Computed values

DFT-r2SCAN run on Cr2PdAu8 in Immm, No. 71 finished: Fermi-level density of states g(EF) in the presence of SOC = 0.32 per eV per atom